Calculated properties

When InAl3AsSb3 (space group Pm) is calculated with r2SCAN, the CBM effective mass is 0.11 m0.